Q: What does DFT-r2SCAN give for Mg₅Zn(10-10) surface (space group R32, rhombohedral) (7.7 Å thick)?
A: The surface formation energy is 0.76 J/m2.

Task: estimate the DFT-r2SCAN result for a neutral B vacancy (site 2 of 2) in Cd5B3O9Cl (space group Cm) (36-atom cell).
Answer: calculated largest eigenvalue gap in the neighborhood of the Fermi level 1.147 eV and calculated energy of the lowest unoccupied state relative to the highest occupied state 1.147 eV

Task: estimate the DFT-PBEsol result for Mg2PtSn (space group P4/mmm).
Answer: mean atomic volume 19.0 Å3/atom

Q: What does DFT-r2SCAN give for Ta₄Rh₅ (space group I4/mmm, tetragonal)?
A: The mean atomic volume is 15.5 Å3/atom.